crystal & space group & functional & remark & maximum phonon frequency [cm⁻¹] \\
\hline
Ba2ScNbS6 & #166 & r²SCAN & has imaginary modes; may be too low, without LO-TO splitting & 472 \\